When one HCl molecule in amorphous SiO2 with one OH group to six Si (modelled as Si36O75H6) (at one cell's bottleneck, centred 2.42 Å from the nearest atom of the undisturbed glass, closest contact H to O 2.29 Å) is calculated with transition-state theory on r2SCAN+rVV10 (remark: not checked against measurements; the glass is a bond-switching model; may hold only below about 10^5 Pa; a lower path may be missing; uncertain by an order of magnitude or more; a real film may be far more permeable), the log10 P at 25 °C for that cell (dilute-gas permeability P in mol/(m·s·Pa)) is -20.8.
We ran transition-state theory on PBE0-D3(BJ) on r2SCAN+rVV10 geometries on one H2O molecule in amorphous phase of Si₄O₅N₂ (remark: not checked against measurements; a learned potential made the glass; for the intact gas, which may also react with the glass; uncertain by an order of magnitude or more; a real film may be far more permeable; in some cells a lower path may be missing, or the top is approximate, as no saddle converged) and found that its lg P at 200 °C (permeability P in mol/(m·s·Pa), dilute permeant, median over 5 cells) is -24.8, its lg P at 400 °C (permeability P in mol/(m·s·Pa), dilute permeant, median over 5 cells) is -22.0 and its lg P at 900 °C (permeability P in mol/(m·s·Pa), dilute permeant, median over 5 cells) is -19.0.
We ran transition-state theory on r2SCAN+rVV10 on one H2O molecule in densified glassy SiO₂ (single-cell bottleneck in a ring containing 6 silicon and 6 oxygen atoms, center-to-nearest-atom distance 2.13 Å in the pristine glass, closest approach 1.92 Å between H and O) (remark: not checked against measurements; the glass is a bond-switching model; may hold only below about 10^5 Pa; uncertain by an order of magnitude or more; a real film may be far more permeable) and found that its log10 P at 25 °C for that cell (dilute-gas permeability P in mol/(m·s·Pa)) is -36.8.
When one HF molecule in non-crystalline SiOCN with 11 atom % H (represented by Si₄₀O₄₀N₁₈C₁₀H₁₄) (at the bottleneck of one simulation cell, centered 2.16 Å from the nearest atom of the unperturbed glass, shortest guest–host contact H···N 2.16 Å) is calculated with transition-state theory on r2SCAN+rVV10 (remark: not checked against measurements; the glass is a bond-switching model; may hold only below about 10^0 Pa; for the intact gas, which may also react with the glass; the gas only turns or shifts at the saddle; uncertain by an order of magnitude or more; a real film may be far more permeable), the log10 P at 25 °C for that cell (dilute-gas permeability P in mol/(m·s·Pa)) is -14.2.
When one CH4 molecule in non-crystalline SiBCN with 8 atom % H (represented by Si₂₈B₂₄N₅₄C₈H₁₀) is calculated with transition-state theory on rev-vdW-DF2 on r2SCAN+rVV10 geometries (remark: not checked against measurements; the glass is a bond-switching model; for the intact gas, which may also react with the glass; uncertain by an order of magnitude or more; a real film may be far more permeable), the lg P at 200 °C (permeability P in mol/(m·s·Pa), dilute permeant, median over 5 cells) is -39.2 and the lg P at 400 °C (permeability P in mol/(m·s·Pa), dilute permeant, median over 5 cells) is -32.1.
When one He atom in amorphous Al2O3 (at one cell's bottleneck, in a ring of 5 Al and 5 O atoms, centred 1.76 Å from the nearest atom of the undisturbed glass, closest contact He to Al 1.86 Å) is calculated with transition-state theory on r2SCAN+rVV10 (remark: not checked against measurements; a learned potential made the glass; uncertain by an order of magnitude or more; a real film may be far more permeable), the log10 P at 25 °C for that cell (dilute-gas permeability P in mol/(m·s·Pa)) is -37.3, the log10 P at 200 °C for that cell (dilute-gas permeability P in mol/(m·s·Pa)) is -28.5 and the log10 P at 400 °C for that cell (dilute-gas permeability P in mol/(m·s·Pa)) is -24.1.
We ran transition-state theory on r2SCAN+rVV10 on one CO2 molecule in a-SiCN:H with 39 at.% H (modeled as Si₃₆N₂₂C₂₈H₅₄) (at the bottleneck of one simulation cell, centered 1.9 Å from the nearest atom of the unperturbed glass, shortest guest–host contact C···H 2.02 Å) (remark: not checked against measurements; the glass is a bond-switching model; may hold only below about 10^4 Pa; for the intact gas, which may also react with the glass; uncertain by an order of magnitude or more; a real film may be far more permeable) and found that its log10 P at 25 °C for that cell (dilute-gas permeability P in mol/(m·s·Pa)) is -18.5.
When one triplet O2 molecule in amorphous phase of Si₂N₂O is calculated with transition-state theory on rev-vdW-DF2 on r2SCAN+rVV10 geometries (remark: not checked against measurements; a learned potential made the glass; the search can miss sites where the gas takes an electron or reacts; for the intact gas, which may also react with the glass; uncertain by an order of magnitude or more; a real film may be far more permeable; in some cells the gas is partly an ion, which semilocal DFT favours, or the gas reacts beyond the saddle, or another electronic state may be lower, or some of the gas's spin passes to the glass), the lg P at 25 °C (permeability P in mol/(m·s·Pa), dilute permeant, median over 5 cells) is -71.3, the lg P at 200 °C (permeability P in mol/(m·s·Pa), dilute permeant, median over 5 cells) is -50.8, the lg P at 400 °C (permeability P in mol/(m·s·Pa), dilute permeant, median over 5 cells) is -40.4 and the lg P at 900 °C (permeability P in mol/(m·s·Pa), dilute permeant, median over 5 cells) is -29.7.
We ran transition-state theory on r2SCAN+rVV10 on one CO molecule in Si₄₀C₄₄H₆₀ model of a-SiC:H at 42 at% H (bottleneck aperture in one simulation box, ringed by 12 Si and 12 C atoms, centered 1.31 Å from the closest atom of the empty glass, 2.06 Å C-to-H closest contact) (remark: not checked against measurements; the glass is a bond-switching model; for the intact gas, which may also react with the glass; uncertain by an order of magnitude or more; a real film may be far more permeable) and found that its log10 P at 25 °C for that cell (dilute-gas permeability P in mol/(m·s·Pa)) is -48.5, its log10 P at 200 °C for that cell (dilute-gas permeability P in mol/(m·s·Pa)) is -36.4 and its log10 P at 400 °C for that cell (dilute-gas permeability P in mol/(m·s·Pa)) is -30.2.
We ran transition-state theory on r2SCAN+rVV10 on one Cl2 molecule in hydrogen-free a-SiOC containing 9 at.% carbon (Si₄₂C₁₀O₆₄ cell) (single-cell bottleneck in a ring containing 7 silicon and 7 oxygen atoms, center-to-nearest-atom distance 2.24 Å in the pristine glass, closest approach 2.63 Å between Cl and O) (remark: not checked against measurements; the glass is a bond-switching model; may hold only below about 10^2 Pa; for the intact gas, which may also react with the glass; uncertain by an order of magnitude or more; a real film may be far more permeable) and found that its log10 P at 25 °C for that cell (dilute-gas permeability P in mol/(m·s·Pa)) is -48.3.
We ran transition-state theory on r2SCAN+rVV10 on one Xe atom in organosilicate glass (SiCOH) with 25% of the bridging O atoms replaced by CH₂ (Si₃₂C₁₆O₄₈H₃₂ supercell) (at the limiting constriction of one cell, ringed by 8 Si, 1 C and 7 O atoms, centre 1.81 Å from the nearest atom of the unperturbed matrix, nearest contact Xe–H at 2.71 Å) (remark: not checked against measurements; the glass is a bond-switching model; may hold only below about 10^4 Pa; uncertain by an order of magnitude or more; a real film may be far more permeable) and found that its log10 P at 25 °C for that cell (dilute-gas permeability P in mol/(m·s·Pa)) is -34.6.
We ran transition-state theory on rev-vdW-DF2 on r2SCAN+rVV10 geometries on one N2 molecule in hydrogenated amorphous silicon nitride (SiN:H) with 20% H (modelled as Si44N62H26) (remark: not checked against measurements; the glass is a bond-switching model; for the intact gas, which may also react with the glass; uncertain by an order of magnitude or more; a real film may be far more permeable) and found that its lg P at 25 °C (permeability P in mol/(m·s·Pa), dilute permeant, median over 5 cells) is -63.8, its lg P at 200 °C (permeability P in mol/(m·s·Pa), dilute permeant, median over 5 cells) is -46.0 and its lg P at 400 °C (permeability P in mol/(m·s·Pa), dilute permeant, median over 5 cells) is -36.9.
We ran transition-state theory on r2SCAN+rVV10 on one H2O molecule in hydrogenated amorphous silicon, with 10% H (modelled as H12Si108) (at one cell's bottleneck, in a ring of 16 Si atoms, centred 1.42 Å from the nearest atom of the undisturbed glass, closest contact H to H 1.39 Å) (remark: not checked against measurements; a learned potential made the glass; for the intact gas, which may also react with the glass; one of the path's saddles is unconfirmed, so the barrier may be too low; uncertain by an order of magnitude or more; a real film may be far more permeable) and found that its log10 P at 200 °C for that cell (dilute-gas permeability P in mol/(m·s·Pa)) is -26.5 and its log10 P at 400 °C for that cell (dilute-gas permeability P in mol/(m·s·Pa)) is -23.1.
When one CH4 molecule in B- and P-doped silica glass with B:P:Si = 3:2:14 (simulated as Si₂₈B₆P₄O₇₅) is calculated with transition-state theory on PBE0-D3(BJ) on r2SCAN+rVV10 geometries (remark: not checked against measurements; the glass is a bond-switching model; uncertain by an order of magnitude or more; a real film may be far more permeable; in some cells counted from a lower form of the glass, or the gas only turns or shifts at the saddle), the lg P at 25 °C (permeability P in mol/(m·s·Pa), dilute permeant, median over 5 cells) is -39.2, the lg P at 200 °C (permeability P in mol/(m·s·Pa), dilute permeant, median over 5 cells) is -30.3, the lg P at 400 °C (permeability P in mol/(m·s·Pa), dilute permeant, median over 5 cells) is -25.7 and the lg P at 900 °C (permeability P in mol/(m·s·Pa), dilute permeant, median over 5 cells) is -20.9.
We ran transition-state theory on r2SCAN+rVV10 on one CO2 molecule in organosilicate glass (SiCOH) with one methyl group to three Si (modelled as Si30C10O55H30) (remark: not checked against measurements; the glass is a bond-switching model; may hold only below about 10^5 Pa; uncertain by an order of magnitude or more; a real film may be far more permeable; in some cells one of the path's saddles is unconfirmed, so the barrier may be too low) and found that its lg P at 25 °C (permeability P in mol/(m·s·Pa), dilute permeant, median over 5 cells) is -19.4.
We ran transition-state theory on r2SCAN+rVV10 on one Cl2 molecule in FSG (SiOF) with 7 at.% F (modeled as Si₃₆F₈O₆₈) (single-cell bottleneck in a ring containing 9 silicon and 9 oxygen atoms, center-to-nearest-atom distance 2.36 Å in the pristine glass, closest approach 2.72 Å between Cl and O) (remark: not checked against measurements; the glass is a bond-switching model; uncertain by an order of magnitude or more; a real film may be far more permeable) and found that its log10 P at 200 °C for that cell (dilute-gas permeability P in mol/(m·s·Pa)) is -26.4, its log10 P at 400 °C for that cell (dilute-gas permeability P in mol/(m·s·Pa)) is -23.3 and its log10 P at 900 °C for that cell (dilute-gas permeability P in mol/(m·s·Pa)) is -20.0.